substrate-free ZrO$_{2}$ film with a thickness of 2 cation layers, cut parallel to the (001) plane of the polar Pca21 crystal, polar c axis, 2 O replaced by 2 F apiece on each surface per 27 Å² cell, faces labeled by the as-cut polarization by r²SCAN+rVV10 (remark: not checked against measurements; the film left that phase as it relaxed, and what it became depends on the search) → spacing between cation layers 1 and 2 (counted from the polarization's positive face) 2.821 Å
clean Ge(001)-2×1, reaction AsH3(g) → AsH2* + H* (dissociative adsorption; AsH2 goes to the Ge atom and H to the Sn atom) at neighbouring atoms of two dimers in one row (bare Ge and bare Sn), 2.56 nm² cell by transition-state theory on rev-vdW-DF2//r²SCAN+rVV10 (remark: r2SCAN+rVV10 missed its lab check on barriers) → log10 of the rate of crossing the barrier in s⁻¹ (from the gas at 1 Torr, per free site, 300 °C) 2.1, log10 of the rate of crossing the barrier in s⁻¹ (from the gas at 1 Torr, per free site, 400 °C) 2.2, log10 of the rate of crossing the barrier in s⁻¹ (from the gas at 1 Torr, per free site, 500 °C) 2.2
rearranged form of fluorinated β-Ga2O3(010), with terminal F and bridging F, after replacing 4.4 O per nm² by 2 F each, lateral cell area of 1.37 nm² by r²SCAN+rVV10 (remark: a rebuilt layer, which a real surface needn't reach) → highest occupied level of the slab's upper half (relative to vacuum) -9.52 eV, lowest unoccupied level of the slab's upper half (relative to vacuum) -5.48 eV
organosilicate glass (SiCOH) in porous form (methyl:Si = 2:3, cell formula Si$_{27}$C$_{18}$O$_{45}$H$_{54}$), reaction Si-O + H2O → Si-OH + H-O of one molecule with one Si-O bond, attack at the Si of one SiO3C1 unit, 1.62 Å bond taken as typical, leaving O shared by 2 Si with a bridging angle of 141° by transition-state theory on r²SCAN+rVV10 (remark: not checked against measurements; the glass is a bond-switching model; no tunnelling or back reaction) → log10 of the prefactor in s⁻¹ (including the zero-point term, 25 °C) 13.2, log10 of the rate constant in s⁻¹ (once the molecule is beside the bond, 400 °C) -0.5, log10 of the rate per bond in s⁻¹ (in equilibrium with the gas at 1 bar, 400 °C) -4.9, log10 of the prefactor in s⁻¹ (including the zero-point term, 400 °C) 12.2, log10 of the rate constant in s⁻¹ (once the molecule is beside the bond, 900 °C) 4.6, log10 of the rate per bond in s⁻¹ (in equilibrium with the gas at 1 bar, 900 °C) -0.6